Computed values

DD-RSH-CAM predicts that molybdenum-site silver in 2H-molybdenum(IV) telluride (remark: this charge state isn't settled) has an Ag–Te nearest-neighbour bond length for charge -2 of 2.67 Å, an Ag displacement from the ideal lattice site, charge state -2 of 0.57 Å, an Ag–Te nearest-neighbour bond length for charge -4 of 2.66 Å and an Ag displacement from the ideal lattice site, charge state -4 of 0.58 Å.
DD-RSH-CAM predicts that interstitial Ag in Mg3CdTe4 [P-43m] (an ordered alloy) has an Ag–Te nearest-neighbour bond length for charge +1 of 2.84 Å.